Calculated properties

Within r²SCAN+rVV10, RbLuHfO4 (No. 10) is found to have an energy of formation of -3.35 eV/atom.
LiScH (No. 129) was studied in r²SCAN, where its energy of formation equals -0.31 eV/atom.
GaAl2AsS3 (Cm) was studied in r²SCAN+rVV10, where its energy of formation equals -0.93 eV/atom.
TiSeCl (No. 59) was studied in rev-vdW-DF2, where its energy of formation equals -1.45 eV/atom.
HfTaB2P (No. 156) was studied in r²SCAN, where its energy of formation equals -1.00 eV/atom.
Ga3As2SCl (No. 31) was studied in vdW-DF3-opt2, where its energy of formation equals -0.59 eV/atom.
Within r²SCAN, SrAlGe (P63/mmc) is found to have an energy of formation of -0.56 eV/atom.
Li2NiGe (No. 216) was studied in GGA-PBEsol, where its energy of formation equals -0.38 eV/atom.
NiAs-type chromium(II) selenide (No. 194) was studied in r²SCAN+rVV10, where its energy of formation equals -0.68 eV/atom.
Within HSE, BaPbZr2O6 (R3) is found to have an energy of formation of -2.97 eV/atom.
La4O4Se3 (Amm2) was studied in r²SCAN, where its energy of formation equals -3.14 eV/atom.
Within r²SCAN+rVV10, Ra2Pd3 (Immm) is found to have an energy of formation of -0.47 eV/atom.
NaDyTi2O6 (No. 146) was studied in r²SCAN, where its energy of formation equals -3.31 eV/atom.
LaNi2Si (No. 166) was studied in r²SCAN, where its energy of formation equals -0.66 eV/atom.
Within r²SCAN+rVV10, TlCrSn2Se6 (No. 12) is found to have an energy of formation of -0.54 eV/atom.
Within r²SCAN+rVV10, AgTmTe2 (No. 164) is found to have an energy of formation of -1.04 eV/atom.
GaAl4 (R-3m) was studied in r²SCAN, where its energy of formation equals 0.04 eV/atom.
Within r²SCAN, Ba6Pb2Bi (No. 107) is found to have an energy of formation of -0.76 eV/atom.
Within r²SCAN, Li2MnInO4 (P4/mmm) is found to have an energy of formation of -1.97 eV/atom.
Within HSE, CuInSi2As4 (No. 111) is found to have an energy of formation of -0.12 eV/atom.
sodium arsenide (No. 194) was studied in r²SCAN+rVV10, where its energy of formation equals -0.54 eV/atom. Experimentally, it has a formation enthalpy of -217.7 kJ/mol.
TaRh2Ir (I4/mmm) was studied in r²SCAN, where its energy of formation equals -0.53 eV/atom.
Within r²SCAN, Mg2TiIr5B2 (No. 127) is found to have an energy of formation of -0.66 eV/atom.
MoReSi4 (No. 123) was studied in r²SCAN, where its energy of formation equals -0.33 eV/atom.